Compound, Space group, Functional, Remark, Formation energy per atom [eV per atom]
orthorhombic magnesium orthovanadate, "Cmce, orthorhombic", BEEF-vdW, doubtful: it includes the strain energy of another functional's geometry, -2.68
orthorhombic Sr₂TaNbO₇, "Amm2, orthorhombic", SevenNet-l3i5 (machine-learned potential), -, -2.96